Simulation summary

rhombohedral Ga4SiGe3O14 (space group #166) by r2SCAN+D3(BJ) => formation enthalpy -1.9 eV per atom